Calculated properties

formula  case  method  remark  log10 of the rate constant in cm³ molecule⁻¹ s⁻¹ (100 °C, high-pressure limit)  log10 of the rate constant in cm³ molecule⁻¹ s⁻¹ (200 °C, high-pressure limit)  log10 of the rate constant in cm³ molecule⁻¹ s⁻¹ (300 °C, high-pressure limit)  log10 of the rate constant in cm³ molecule⁻¹ s⁻¹ (400 °C, high-pressure limit)
gas-phase reaction MoCl2F4 + HCl → MoCl3F3 + HF  -  transition-state theory with Eckart tunneling on PBE0-D3(BJ)//ωB97X-D3(BJ)  the same calculation in ωB97M-V missed its lab check on rates  -25.2  -22.8  -21.1  -19.9
the gas-phase protolysis Al(CH3)2Cl + H2O2 → Al(CH3)(OOH)Cl + CH4  -  transition-state theory with Eckart tunneling on CCSD(T)//ωB97X-D3(BJ)  the same calculation in ωB97M-V missed its lab check on rates  -14.7  -14.6  -14.5  -14.4
gas-phase reaction Pt(CH3)2(CO)2 + HBr → Pt(CH3)Br(CO)2 + CH4  -  transition-state theory with Eckart tunneling on r2SCAN-D4//ωB97X-D3(BJ)  the same calculation in ωB97M-V missed its lab check on rates  -20.7  -19.2  -18.2  -17.5
gas-phase oxidative addition of GeH4 to Pt(CH2CHCH2)2 to form PtH(CH2CHCH2)2(GeH3)  -  transition-state theory with Eckart tunneling on ωB97M-V//ωB97X-D3(BJ)  this method missed its lab check on rates; may be far slower at low pressure  -18.0  -17.0  -16.3  -15.7
the gas-phase protolysis Ta(NH2)2F3 + NH3 → Ta(NH2)3F2 + HF  -  transition-state theory with Eckart tunneling on r2SCAN-D4//ωB97X-D3(BJ)  the same calculation in ωB97M-V missed its lab check on rates  -23.5  -20.7  -19.2  -18.3
reaction of MoOF4 with SiH2Cl2 to form MoO(SiHCl2)F3 and HF in the gas phase  -  transition-state theory with Eckart tunneling on r2SCAN-D4//ωB97X-D3(BJ) (ωB97X-V for some structures)  not checked against measurements  -39.2  -34.0  -30.5  -28.0
gas-phase reaction SiCl2F2 + HF → SiClF3 + HCl  -  transition-state theory with Eckart tunneling on PW6B95-D3(BJ)//ωB97X-D3(BJ)  the same calculation in ωB97M-V missed its lab check on rates  -27.5  -24.4  -22.4  -20.9
metathesis reaction BBr3 + SiH(CH3)3 → BHBr2 + SiBr(CH3)3 in the gas phase  -  transition-state theory with Eckart tunneling on PW6B95-D3(BJ)//ωB97X-D3(BJ)  not checked against measurements  -20.4  -19.2  -18.4  -17.8
gas-phase protolysis Ni(EtCp)2 + HCOOH → Ni(EtCp)(HCOO) + EtCpH  EtCpH: 1-ethylcyclopentadiene  transition-state theory with Eckart tunneling on PBE0-D3(BJ)//ωB97X-D3(BJ)  the same calculation in ωB97M-V missed its lab check on rates  -21.7  -20.3  -19.4  -18.7
gas-phase protolysis MoO2(acac)2 + CH3OH → MoO2(CH3O)(acac) + Hacac  Hacac: acetylacetone (enol), acac: acetylacetonate  transition-state theory with Eckart tunneling on PW6B95-D3(BJ)//ωB97X-D3(BJ)  the same calculation in ωB97M-V missed its lab check on rates; overstated, as the saddle lies below the reactants  -14.0  -14.2  -14.3  -14.3
protolysis MoO2I2 + (CH3)3CNH2 → MoO2((CH3)3CNH)I + HI (gas phase)  -  transition-state theory with Eckart tunneling on r2SCAN-D4//ωB97X-D3(BJ)  the same calculation in ωB97M-V missed its lab check on rates  -18.8  -18.2  -17.7  -17.4
metathesis reaction Pt(CH2CHCH2)2 + AlH3 → PtH(CH2CHCH2) + AlH2(CH2CHCH2) in the gas phase  -  transition-state theory with Eckart tunneling on r2SCAN-D4//ωB97X-D3(BJ)  not checked against measurements; in ωB97M-V at 300 °C it's limited by the products' separation, so only an upper bound; a lower saddle may exist; overstated, as the saddle lies below the reactants; the pair may be trapped as a complex  -17.1  -14.8  -13.3  -12.3
metathesis reaction GeH2(CH2CH3)2 + Zn(C2H5)2 → GeH(CH2CH3)3 + ZnH(C2H5) in the gas phase  -  transition-state theory with Eckart tunneling on ωB97M-V//ωB97X-D3(BJ)  not checked against measurements  -34.8  -30.9  -28.3  -26.5
gas-phase reaction RuCl2(CO)3 + CH3OH → Ru(CH3O)Cl(CO)3 + HCl  -  transition-state theory with Eckart tunneling on PBE0-D3(BJ)//ωB97X-D3(BJ) (ωB97X-V for some structures)  the same calculation in ωB97M-V missed its lab check on rates; the pair may be trapped as a complex  -19.2  -18.1  -17.4  -16.9
gas-phase reaction SiH2I2 + CH3CH(CH3)OH → SiHI2OCH(CH3)2 + H2  -  transition-state theory with Eckart tunneling on CCSD(T)//ωB97X-D3(BJ)  the same calculation in ωB97M-V missed its lab check on rates; its basis overbinds saddles with such heavy atoms, so the barrier is probably too low  -30.8  -27.7  -25.6  -24.1
gas-phase oxidative addition of H2S to Ru(CO)4 to form RuH(SH)(CO)4  -  transition-state theory with Eckart tunneling on ωB97M-V//ωB97X-D3(BJ)  this method missed its lab check on rates; overstated, as the saddle lies below the reactants; may be far slower at low pressure  -9.8  -10.5  -10.9  -11.2
gas-phase oxidative addition Ir(hfac)(CO)2 + NH3 → IrH(hfac)(NH2)(CO)2  hfac: hexafluoroacetylacetonate  transition-state theory with Eckart tunneling on ωB97M-V//ωB97X-D3(BJ)  this method missed its lab check on rates; may be far slower at low pressure  -32.3  -28.3  -25.6  -23.6
homogeneous gas-phase reaction of the Ti(N(CH3)2)4 precursor with SiH2Cl2 (silylated product Ti(N(CH3)2)3(SiHCl2), byproduct HN(CH3)2)  -  transition-state theory with Eckart tunneling on PBE0-D3(BJ)//ωB97X-D3(BJ)  not checked against measurements; part of the path wasn't followed, so the barrier may be higher  -25.2  -23.2  -21.8  -20.9
the gas-phase ligand exchange BBr3 + BCl3 → BBr2Cl + BBrCl2  -  transition-state theory with Eckart tunneling on PBE0-D3(BJ)//ωB97X-D3(BJ)  not checked against measurements  -22.2  -20.6  -19.5  -18.7
gas-phase oxidative addition Ir(hfac)(CO)2 + CH3CH2I → Ir(C2H5)(hfac)I(CO)2  hfac: hexafluoroacetylacetonate  transition-state theory with Eckart tunneling on ωB97M-V//ωB97X-D3(BJ)  this method missed its lab check on rates; may be far slower at low pressure; backside and radical paths weren't searched  -35.7  -31.4  -28.5  -26.5
the gas-phase silylation Pt(CH3)2(cod) + Si2Cl6 → Pt(SiCl3)(CH3)(cod) + SiCl3CH3  cod: 1,5-cyclooctadiene  transition-state theory with Eckart tunneling on PW6B95-D3(BJ)//ωB97X-D3(BJ)  not checked against measurements; part of the path wasn't followed, so the barrier may be higher  -32.1  -28.9  -26.7  -25.2
gas-phase AlH(CH3)2 + (CH3)2NNH2 ⟶ AlH(CH3N(CH3)NH)(CH3) + CH4  -  transition-state theory with Eckart tunneling on CCSD(T)//ωB97X-D3(BJ)  the same calculation in ωB97M-V missed its lab check on rates  -17.4  -17.0  -16.7  -16.5
the gas-phase protolysis TaCl5 + HBr → TaBrCl4 + HCl  -  transition-state theory with Eckart tunneling on PW6B95-D3(BJ)//ωB97X-D3(BJ)  the same calculation in ωB97M-V missed its lab check on rates  -15.6  -15.1  -14.7  -14.4
the gas-phase abstraction Si(CH3)3(N(CH3)2) + CF3 → Si(CH2)(CH3)2(N(CH3)2) + CHF3  -  transition-state theory with Eckart tunneling on r2SCAN-D4//ωB97X-D3(BJ)  -  -15.9  -15.6  -15.4  -15.2
the gas-phase protolysis W(OH)3Cl2 + H2O → W(OH)4Cl + HCl  -  transition-state theory with Eckart tunneling on r2SCAN-D4//ωB97X-D3(BJ)  the same calculation in ωB97M-V missed its lab check on rates; a structure keeps a stray imaginary mode; strong spin-orbit coupling is left out  -14.3  -14.1  -14.0  -13.8
the gas-phase protolysis Sc(MeCp)3 + N2H4 → Sc(NH2NH)(MeCp)2 + MeCpH  MeCpH: 1-methylcyclopentadiene  transition-state theory with Eckart tunneling on ωB97M-V//ωB97X-D3(BJ)  this method missed its lab check on rates  -18.5  -17.8  -17.3  -16.9
metathesis reaction BBr(CH3)2 + Al(CH3)3 → B(CH3)3 + Al(CH3)2Br in the gas phase  -  transition-state theory with Eckart tunneling on ωB97M-V//ωB97X-D3(BJ)  not checked against measurements; overstated, as the saddle lies below the reactants  -13.2  -13.6  -13.8  -13.9
the gas-phase insertion Sn(CH3)4 + GeH2 → Sn(GeH2CH3)(CH3)3  -  transition-state theory with Eckart tunneling on ωB97M-V//ωB97X-D3(BJ)  this method missed its lab check on rates; may be far slower at low pressure  -16.2  -15.6  -15.2  -14.9
metathesis reaction Pt(CH2CHCH2)2 + Si2H6 → PtH(CH2CHCH2) + CH2CHCH2SiH2SiH3 in the gas phase  -  transition-state theory with Eckart tunneling on ωB97M-V//ωB97X-D3(BJ)  not checked against measurements; a lower saddle may exist  -22.1  -20.3  -19.2  -18.5
metathesis reaction PtF6 + TiCl4 → PtClF5 + TiCl3F in the gas phase  -  transition-state theory with Eckart tunneling on ωB97M-V//ωB97X-D3(BJ)  not checked against measurements; in ωB97M-V at 300 °C it's limited by collisions, so only an upper bound; overstated, as the saddle lies below the reactants; the pair may be trapped as a complex; strong spin-orbit coupling is left out  -9.7  -9.6  -9.6  -9.6
gas-phase abstraction step [Cu(dmap)2] + CH3 → [Cu(CH3N(CH3)CH2C(CH3)O)(dmap)] + CH4  dmap: 1-dimethylamino-2-propoxide  transition-state theory with Eckart tunneling on ωB97M-V//ωB97X-D3(BJ)  not checked against measurements; spin-contaminated  -16.4  -15.8  -15.3  -14.9
gas-phase oxidative addition of SiHCl3 to Rh(CH2CHCH2)(CO)2 to form RhH(CH2CHCH2)(SiCl3)(CO)2  -  transition-state theory with Eckart tunneling on PBE0-D3(BJ)//ωB97X-D3(BJ)  the same calculation in ωB97M-V missed its lab check on rates; overstated, as the saddle lies below the reactants; may be far slower at low pressure  -15.2  -15.3  -15.4  -15.4